We ran PBEsol ΔSCF on r²SCAN+rVV10 geometries on an S atom (bonded to O and 2 Cl) of intact adsorbed SOCl2 on adsorbate-free Si(100) with buckled Si-Si dimers in a p(2×2) arrangement (areal coverage of 0.85 per square nanometer) (remark: its lab check passed, but had no case like this; at best metastable, as a reacted form is lower; a bond of the surface opens; less sure, as electrons probably drifted into a level that the hole pulls down) and found that its core-level S 2p3/2 binding energy (from the vacuum level of the adsorbate-free surface, calibrated to one measured line) is 168.32 eV.
When an S atom (in C2H5S; bonded to C, and to Hf of the surface; accepting an H bond from O) of reacted EtSH (split into C2H5S (on Hf) and H (on O)) on clean (1̄11)-oriented monoclinic HfO₂ surface (areal coverage of 0.76 per square nanometer) is calculated with r²SCAN ΔSCF on r²SCAN+rVV10 geometries (remark: its lab check passed, but had no case like this; other products may be lower), the core-level S 2p3/2 binding energy (from the vacuum level of the adsorbate-free surface, calibrated to one measured line) is 166.48 eV.
When an S atom (bonded to 4 Mo of the surface) of reacted SF6 (split into S (on Mo) and 6 × F (on Mo)) on bare Mo(110) slab (areal coverage of 0.89 per square nanometer) is calculated with RPBE ΔSCF on r²SCAN+rVV10 geometries (remark: its lab check passed, but had no case like this; other products may be lower), the core-level S 2p3/2 binding energy (from the Fermi level, calibrated to one measured line) is 161.63 eV.